Simulation summary

Q: What does LDA give for trigonal Al4Te2SeS (P3m1, No. 156) (at the lattice parameters of Ga4Te2SeS)?
A: The orientationally averaged effective hole mass (harmonic average) is 0.296 mₑ.